Simulation summary

Calculations on the reaction SiF2I(a) → SiF2(a) + I(a) on δ-Ni2Si(100), Ni termination, b < a < c axis convention with rev-vdW-DF2 yield a silicon-iodine distance in the activated complex (bond being broken) of 3.83 Å, an imaginary frequency of the transition state (magnitude, rigid slab) of 38 cm⁻¹, a net Bader charge of the adsorbate at the transition state of 0.01 e and a ΔE_ZPE‡ for the forward reaction of -0.01 eV.
Calculations on the reaction [C2H3O2]* + AlMe2(OiPr) → Me* + [C2H3O2]AlMe(OiPr)* (AlMe2(OiPr) = isopropoxodimethylaluminium) at a full inhibitor layer of acetic acid (bound by AcOH + OH* → C2H3O2* + H2O; 5.4 per nm²) on amorphous Al2O3 with 7.2 OH/nm² (1.11 nm² cell) with r2SCAN+rVV10 (remark: one patch of a glass that a learned potential made; the reference layer relaxed to a lower form; the slab has a lower form) yield a qB(reacting O, TS) from Bader charge analysis of -1.32 e and a qB(reacting C, TS) from Bader charge analysis of -0.79 e.